Computed values

Compound; Space group; Functional; Volume [Å³ per atom]
Sn2NiPd; #26; SevenNet-l3i5 (machine-learned potential); 18
Ga2AlIn3P3As3; #159; DFT (r2SCAN); 24